DFT results

Fe₂Pt₃Ni (No. 10) / WC / D(E) averaged from about 0.2 eV below to about 0.2 eV above E_F 0.969 states/eV per atom / degree of spin polarisation around E_F -53.73 % / largest on-site spin moment 3.016 μB
paralaurionite (HPbOCl), nanosheet, 1 layer / PBE0@PBE / calculated bandgap energy 5.11 eV
Ga₅ScN₆ (No. 146) / PBE0 / calculated maximum bandgap in the neighbourhood of the Fermi energy 4.150 eV / calculated HOMO-LUMO energy gap ΔE_HL 4.150 eV
MgB₂TiO₆ (No. 148), Cu(Mg), 25% Cu / TPSS / total magnetization of the cell 1 μB / largest on-site spin moment 0.672 μB
Sc₃In₂GaN₆ (No. 156) / PET-OMAD-S (machine-learned potential) / VRH shear modulus G 44.82 GPa / VRH Young's modulus 121.5 GPa / stiffness matrix element C11 221.1 GPa / stiffness matrix element C12 121.9 GPa / stiffness matrix element C13 119.3 GPa / stiffness matrix element C33 140.2 GPa
VSiC₂ (No. 156) / GGA-PBEsol (remark: doubtful: it includes the strain energy of another functional's geometry) / heat of formation 0.11 eV atom⁻¹
PtNiGeSi (Pmn21), (100) surface, 5.3 Å film / GGA-PBEsol / ⟨d_NN⟩ 2.322 Å / geometric slab thickness excluding atomic radii 3.533 Å / shortest interatomic distance 2.271 Å
3R-WS2 (R3m), sheet, 3 layers / GGA-PBE (remark: doubtful) / electron affinity (EA) 3.89 eV
ordered Si₀.₅Ge₀.₅O₂(110) surface (No. 20), 15.0 Å film / SevenNet-0+D3(BJ) (machine-learned potential) / γ_surf 1.17 J m-2
In₄Ga₂Se₅S (No. 8), nanosheet, 1 layer / PBE+D3(BJ) / ⟨d_NN⟩ 2.531 Å / vertical distance between the top and bottom atoms 5.369 Å / lattice parameter along the a axis 3.905 Å / lattice parameter b 20.30 Å
NaMgAs(001) surface (No. 129), 14.4 Å film / GGA-PBE / IP 3.00 eV
FeCl₃, nanosheet / r2SCAN meta-GGA (remark: not the ground state) / net spin moment 1.25 μ_B/atom
orthorhombic MgGeN2 (Pna21) / MACE-MPA-0+D3(BJ) (machine-learned potential) / atomic volume 11.9 Å^3/atom
L21 Co₂MnGa(110) surface, 6.0 Å film / GGA-PBEsol / ⟨d_NN⟩ 2.395 Å / geometric slab thickness excluding atomic radii 4.296 Å / shortest interatomic distance 2.343 Å
CsCdBr₃(101̄0) surface (No. 194), 6.6 Å film / PET-MAD-S 1.6 (machine-learned potential) / γ_surf 0.12 J m-2
ZnGeSb₂ (No. 115), nanosheet, 3 layers / rev-vdW-DF2 / ⟨d_NN⟩ 2.796 Å / vertical distance between the top and bottom atoms 14.61 Å / avg. interlayer spacing 5.502 Å